Simulation summary

- Mg30ZnNiO32 (space group P4/mmm): r2SCAN+U B0 169 GPa
- Ba1 O4 Sm2 (space group Pnma): r2SCAN E_f -3.48 eV atom⁻¹
- trigonal BaSi2: r2SCAN E_f -0.42 eV atom⁻¹ [experimental value: BaSi2 (Pnma): formation enthalpy = -36.6 kcal/mol, or -0.529 eV/atom (298 K)]
- antiperovskite La3PbC: r2SCAN+rVV10 theoretical density 7.44 g/cc, E_hull (compound itself excluded from the hull) -29 meV/atom, E_coh 5.28 eV atom⁻¹, Fermi-level density of states 0.49 per eV per atom
- CdInPS (space group R3m): r2SCAN+rVV10 κL along the highest-κ direction at 300 K (r2SCAN, BTE) 18.17 W/m-K
- P5 Tl1 (space group Pmc2_1): r2SCAN theoretical density 4.18 g/cc, E_hull (compound itself excluded from the hull) -15 meV/atom, E_coh 3.23 eV atom⁻¹
- As1 Cu3 Mg2 O6 (space group R-3c): HSE06 with spin-orbit coupling, on the junction's k-mesh computed junction material's electronic gap including spin–orbit effects 2.56 eV
- As1 Hg2 Sb3 Sn2 (space group C2): r2SCAN+rVV10 theoretical density 6.85 g/cc, E_hull (compound itself excluded from the hull) 55 meV/atom, E_coh 2.46 eV atom⁻¹, Fermi-level density of states 0.02 per eV per atom
- chalcopyrite CuAlS2: r2SCAN κL along the highest-κ direction at 300 K (r2SCAN, BTE) 7.12 W/m-K
- gamma′-Fe3NiN, gap: HSE06: Meep, on r2SCAN reticle-induced offset in best focus between two pitches 6.3 nm, image contrast of the mask's dense lines 96.2 %
- Mg1 Na2 S6 Sn2 (space group C2/m): DD-r2SCANH with spin-orbit coupling computed energy band gap 3.16 eV
- BiSbSe3 (space group Pnma), (301) surface: r2SCAN+rVV10 surface energy γ 0.31 J m⁻²